Simulation summary

We ran r2SCAN ΔSCF on r2SCAN+rVV10 geometries on a surface Zn atom (bonded to 3 O, and to Cl of the adsorbate; 1.3 Å below the adsorbate-free surface's top heavy atom) beside reacted SiMe3Cl (split into C3H9Si (on O) and Cl (on Zn)) on hydroxylated wz-ZnO(0001) (5.6 μ-OH nm⁻²) (coverage 0.92 × 10¹⁴ cm⁻²) (remark: its lab check passed, but had no case like this; the slab has an unscreened polarization field; the slab's own field lowers the top's lines by roughly 0.2 eV against the substrate's; its calibration, in a metal, may not carry over; other products may be lower) and found that its Zn 2p3/2 XPS peak position on a binding-energy scale zeroed at the adsorbate-free surface's vacuum level and calibrated with one measured line is 1024.44 eV.